Calculated properties

## orthorhombic PdRhCo3 (space group Cmmm, No. 65)
PET-OMat-S (machine-learned potential) results
Hill shear modulus: 90.79 GPa
VRH-averaged elastic modulus E: 232.6 GPa
highest Γ-point phonon frequency of the simulation cell: 234.2 1/cm
energy relative to the composition-weighted average of Rh2Co3 and Pd2Co3 in their I4/mmm forms: 25.96 meV atom⁻¹
VRH Poisson's ratio: 0.281
polycrystalline P-wave velocity: 5.392 km/s